Calculated properties

Crystal & System & Theory & Remark & ΔE on doping of the lowest split VBM level [eV] & VBM spectral weight (lowest split component) [%] & Shift of the second-lowest VBM sublevel (doped − undoped) [eV] & Spectral weight of the second-lowest VBM-derived level [%] \\
\hline
diamond (Fd-3m) with Ge on 1.56% of the C sites (2.8×10²¹ cm⁻³) & periodic array of neutral dopants, at the undoped r2SCAN lattice, no spin-orbit coupling & LAK on r2SCAN geometries & not checked against measurements & -1.703 & 8 & 0.231 & 89 \\